DFT results

compound  system  functional  remark  partial charge of the reacting Si atom at the transition state from Bader analysis [e]  partial charge of the reacting F atom at the transition state from Bader analysis [e]  partial charge of the reacting Hf atom at the transition state from Bader analysis [e]  partial charge of the reacting Cl atom at the transition state from Bader analysis [e]
amorphous SiO2 slab terminated by 4.1 F per nm²  reaction F* + HfCl4 → Cl* + HfFCl3, 1.45 nm² periodic slab model  r2SCAN+rVV10  an unconfirmed saddle; one patch of a glass that a learned potential made; the slab has a lower form  3.31  -0.80  2.52  -0.72